Computed values

With r2SCAN, we obtain for Nb$_{6}$IrGa (No. 200) a niobium electric field gradient (V$_{zz}$) of -8.47 ×10²¹ V/m², a Nb-site field-gradient asymmetry parameter of 0.95, a Nb quadrupolar coupling constant C$_{Q}$ (absolute value) of 65.6 MHz, a highest Nb NQR frequency of 10.1 MHz, an iridium electric field gradient (V$_{zz}$) of 0.00 ×10²¹ V/m² and a gallium electric field gradient (V$_{zz}$) of 0.00 ×10²¹ V/m².
With r²SCAN+rVV10, we obtain for Cd2TeSe (I-42d) an elastic constant C$_{11}$ of 58.5 GPa, an elastic constant C$_{12}$ of 42.5 GPa, an elastic constant C$_{13}$ of 42.7 GPa, an elastic constant C$_{33}$ of 58.8 GPa, an elastic constant C$_{44}$ of 20.7 GPa and an elastic constant C$_{66}$ of 20.1 GPa.
With r2SCAN, we obtain for Ag$_{2}$CoV$_{2}$S$_{6}$ (No. 12) an onset of opposite-spin states below the top of the valence band of 0.02 eV and a conduction band edge splitting ΔE$_{c}$ between spin channels of 0.52 eV.
Calculations on Ca$_{2}$Ir$_{3}$CuGe$_{4}$ (No. 115) with r2SCAN yield a calcium electric field gradient (V$_{zz}$) of 1.47 ×10²¹ V/m², a Ca-site field-gradient asymmetry parameter of 0.43, a Ca quadrupolar coupling constant C$_{Q}$ (absolute value) of 1.45 MHz, a highest Ca NQR frequency of 0.305 MHz, a copper electric field gradient (V$_{zz}$) of 3.96 ×10²¹ V/m² and a Cu-site field-gradient asymmetry parameter of 0.00.
Calculations on La2Pd4PtSn3 (P-4m2) with r2SCAN yield a 5d-projected electron count per La site in the occupied bands of 2.0, an occupied La 5d band center relative to the Fermi level of -2.43 eV, a 4f-projected electron count per La site in the occupied bands of 0.2, an occupied La 4f band center relative to the Fermi level of -1.81 eV, a 4d-projected electron count per Pd site in the occupied bands of 9.3 and an occupied Pd 4d band center relative to the Fermi level of -3.29 eV.
With r2SCAN, we obtain for La3Mg3Ga8 (Immm) a reflectance at 450 nm of 61 %, a reflectance at 550 nm of 59 %, a reflectance at 633 nm of 60 % and a reflectance at 650 nm of 60 %.
With HSE06, we obtain for LiDyP$_{4}$O$_{12}$ (No. 15) (remark: 4f levels left out) a computed band gap of 8.10 eV.
With r2SCAN, we obtain for BaNiPaS$_{3}$ (No. 63) a m*$_{h}$,a of 1.2 m_0, a hole effective mass along [010] of 3.0 m_0 and a hole effective mass along the c axis of 3.1 m_0.
With r2SCAN, we obtain for MnFeIrGe (Pmn21) a V/N of 13.3 Å3/atom.
Calculations on triclinic AgCu2IrCl8 (P-1, No. 2) with HSE06 yield a computed band gap of 0.46 eV.
With r2SCAN, we obtain for SrLuCuSe$_{2}$S (No. 63) a V/N of 22.6 Å3/atom.
Calculations on K$_{6}$OSe$_{2}$ (No. 164) with r²SCAN+rVV10 yield a V/N of 27.9 Å3/atom.